First-principles data

Formula & System & Method & Remark & Shortest C(adsorbate)-N(surface) bond length [Å] \\
\hline
CF$_{2}$ on the (0001) surface of θ-TaN with a full NH layer in the positions of the next N & coverage 1.12 per nm², intact & vdW-DF2 & an idealized termination; at best metastable, as a reacted form is lower in r2SCAN+rVV10; a bond of the surface opens & 1.25 \\